Simulation summary

## wurtzite-phase CdSe (P6_3mc) with an I concentration of 4.9×10²⁰ cm⁻³ (2.78% of the Se sites), periodic impurity array (q = 0), undoped r2SCAN+rVV10 latt. params., w/o SOC
LAK on r2SCAN geometries results
remark: the same calculation in HSE06 missed its lab check
calculated doped-minus-undoped band gap difference using the host-like band edges: 0.012 eV

## Zn2SnO4 (P4122) with Hf on 12.5% of the Sn sites (1.5×10²¹ cm⁻³), periodic array of neutral dopants, at the undoped r2SCAN lattice, no spin-orbit coupling
DFT-r2SCAN results
remark: the same calculation in HSE06 missed its lab check
calculated doped-minus-undoped band gap difference using the host-like band edges: 0.162 eV

## wurtzite-phase CdS (P6_3mc) with an I concentration of 5.5×10²⁰ cm⁻³ (2.78% of the S sites), periodic impurity array (q = 0), undoped r2SCAN+rVV10 latt. params., w/o SOC
HSE06 on r2SCAN geometries results
remark: this method missed its lab check
calculated doped-minus-undoped band gap difference using the host-like band edges: -0.055 eV

## SiGe (F-43m) with a substitutional beryllium concentration of 1.5×10²¹ cm⁻³ (6.25% of the germanium sublattice), ordered alloy, neutral dopants in a periodic supercell, undoped r2SCAN lattice parameters, without SOC
TASK on r2SCAN geometries results
remark: the same calculation in HSE06 missed its lab check
calculated doped-minus-undoped band gap difference using the host-like band edges: -0.161 eV

## Ga-site-doped GaSb (F-43m) with 2.7×10²⁰ Si atoms per cm³ (1.56% of that sublattice), periodic impurity array (q = 0), undoped r2SCAN+rVV10 latt. params., w/o SOC
DFT-r2SCAN results
remark: the same calculation in HSE06 missed its lab check
calculated doped-minus-undoped band gap difference using the host-like band edges: -0.065 eV

## AlN (space group P63mc) doped with 3.0×10²¹ cm⁻³ O (6.25% of the N sublattice), non-SOC calculation, ordered array of neutral impurities, host at its undoped r2SCAN lattice constants
DFT-r2SCAN results
remark: the same calculation in HSE06 missed its lab check
calculated doped-minus-undoped band gap difference using the host-like band edges: -0.520 eV

## Sb-site-doped InSb (F-43m) with 9.0×10²⁰ C atoms per cm³ (6.25% of that sublattice), periodic impurity array (q = 0), undoped r2SCAN+rVV10 latt. params., w/o SOC
LAK on r2SCAN geometries results
remark: the same calculation in HSE06 missed its lab check; the doped cell's gap is inverted
calculated doped-minus-undoped band gap difference using the host-like band edges: -0.370 eV

## Ce-doped In2O3 (Ia-3, 9.5×10²⁰ cm⁻³, 3.12% of In sites substituted), neutral dopant in a periodic supercell, site coordinated by 6 O, undoped r2SCAN lattice parameters, site symmetry 2, without SOC
DFT-r2SCAN results
remark: the same calculation in HSE06 missed its lab check; another form is close in energy, and other methods may prefer it; dopant states pin the Fermi level, so the carrier count is an estimate
calculated doped-minus-undoped band gap difference using the host-like band edges: 0.140 eV

## R3m InGaZnO4 with 11.1% of the Zn atoms replaced by Ge (1.4×10²¹ cm⁻³), crystalline, Ga and Zn in distinct layers, ordered neutral dopants, lattice constants fixed at pristine r2SCAN values, dopant site symmetry m, SOC neglected
LAK on r2SCAN geometries results
remark: the same calculation in HSE06 missed its lab check
calculated doped-minus-undoped band gap difference using the host-like band edges: -0.004 eV

## InP (F-43m) with Hg on 6.25% of the In sites (1.2×10²¹ cm⁻³), periodic array of neutral dopants, at the undoped r2SCAN+rVV10 lattice, no spin-orbit coupling
HSE06 on r2SCAN geometries results
remark: this method missed its lab check
calculated doped-minus-undoped band gap difference using the host-like band edges: -0.145 eV

## Zn2SnO4 (P4122) with Hf on 6.25% of the Zn sites (1.5×10²¹ cm⁻³), periodic array of neutral dopants, site beside 6 O, at the undoped r2SCAN lattice, site symmetry 2, no spin-orbit coupling
TASK on r2SCAN geometries results
remark: the same calculation in HSE06 missed its lab check; another form is close in energy, and other methods may prefer it
calculated doped-minus-undoped band gap difference using the host-like band edges: -0.073 eV

## diamond (Fd-3m) with B on 3.12% of the C sites (5.5×10²¹ cm⁻³), periodic array of neutral dopants, at the undoped r2SCAN lattice, no spin-orbit coupling
LAK on r2SCAN geometries results
remark: the same calculation in HSE06 missed its lab check
calculated doped-minus-undoped band gap difference using the host-like band edges: -0.150 eV

## 2H-MoTe2 (P63/mmc) with I on 2.08% of the Te sites (5.4×10²⁰ cm⁻³), bulk layered crystal, periodic array of neutral dopants, at the undoped r2SCAN+rVV10 lattice, no spin-orbit coupling
r2SCAN on r2SCAN+rVV10 geometries results
remark: the same calculation in HSE06 missed its lab check
calculated doped-minus-undoped band gap difference using the host-like band edges: -0.027 eV

## GaAlAs2 (P-4m2) with C on 3.12% of the Al sites (3.4×10²⁰ cm⁻³), ordered alloy, periodic array of neutral dopants, at the undoped r2SCAN lattice, no spin-orbit coupling
LAK on r2SCAN geometries results
remark: not checked against measurements
calculated doped-minus-undoped band gap difference using the host-like band edges: -0.050 eV

## As-site-doped BAs (F-43m) with 5.7×10²⁰ Si atoms per cm³ (1.56% of that sublattice), non-SOC calculation, ordered array of neutral impurities, host at its undoped r2SCAN lattice constants
TASK on r2SCAN geometries results
remark: the same calculation in HSE06 missed its lab check
calculated doped-minus-undoped band gap difference using the host-like band edges: -0.041 eV

## As-site-doped InAs (F-43m) with 5.6×10²⁰ P atoms per cm³ (3.12% of that sublattice), periodic impurity array (q = 0), undoped r2SCAN+rVV10 latt. params., w/o SOC
TASK on r2SCAN geometries results
remark: the same calculation in HSE06 missed its lab check
calculated doped-minus-undoped band gap difference using the host-like band edges: 0.014 eV

## Si-site-doped SiGe (F-43m) with 7.3×10²⁰ Be atoms per cm³ (3.12% of that sublattice), ordered alloy, neutral dopants in a periodic supercell, undoped r2SCAN lattice parameters, without SOC
TASK on r2SCAN geometries results
remark: the same calculation in HSE06 missed its lab check
calculated doped-minus-undoped band gap difference using the host-like band edges: -0.094 eV

## SrTiO3 in the cubic Pm-3m structure with 6.25% of the Sr atoms replaced by Y (1.0×10²¹ cm⁻³), non-SOC calculation, ordered array of neutral impurities, host at its undoped r2SCAN lattice constants
HSE06 on r2SCAN geometries results
remark: this method missed its lab check; forms that distort the whole host were lower
calculated doped-minus-undoped band gap difference using the host-like band edges: 0.070 eV

## cubic ZnS (F-43m) doped with Cl on 3.12% of the S sites (8.0×10²⁰ cm⁻³), non-SOC calculation, ordered array of neutral impurities, host at its undoped r2SCAN lattice constants
DFT-r2SCAN results
remark: the same calculation in HSE06 missed its lab check
calculated doped-minus-undoped band gap difference using the host-like band edges: -0.030 eV

## MgZnO2 (Pmc21) with Ga on 12.5% of the Mg sites (2.6×10²¹ cm⁻³), ordered alloy, periodic array of neutral dopants, at the undoped r2SCAN lattice, no spin-orbit coupling
LAK on r2SCAN geometries results
remark: the same calculation in HSE06 missed its lab check
calculated doped-minus-undoped band gap difference using the host-like band edges: -0.199 eV

## In-site-doped InSb (F-43m) with 9.0×10²⁰ Si atoms per cm³ (6.25% of that sublattice), periodic impurity array (q = 0), undoped r2SCAN+rVV10 latt. params., w/o SOC
LAK on r2SCAN geometries results
remark: the same calculation in HSE06 missed its lab check
calculated doped-minus-undoped band gap difference using the host-like band edges: -0.175 eV

## GaN (space group P63mc) doped with 1.2×10²¹ cm⁻³ Sb (2.78% of the N sublattice), non-SOC calculation, ordered array of neutral impurities, host at its undoped r2SCAN lattice constants
TASK on r2SCAN geometries results
remark: the same calculation in HSE06 missed its lab check; other states lie between the host-like edges
calculated doped-minus-undoped band gap difference using the host-like band edges: 0.182 eV

## Zn2SnO4 (P4122) with Ge at 1.5×10²¹ cm⁻³ on 12.5% of Sn sites, non-SOC calculation, ordered array of neutral impurities, host at its undoped r2SCAN lattice constants
TASK on r2SCAN geometries results
remark: the same calculation in HSE06 missed its lab check
calculated doped-minus-undoped band gap difference using the host-like band edges: -0.016 eV

## SrTiO3 in the cubic Pm-3m structure with 12.5% of the Sr atoms replaced by La (2.1×10²¹ cm⁻³), non-SOC calculation, ordered array of neutral impurities, host at its undoped r2SCAN lattice constants
LAK on r2SCAN geometries results
remark: the same calculation in HSE06 missed its lab check; forms that distort the whole host were lower
calculated doped-minus-undoped band gap difference using the host-like band edges: 0.232 eV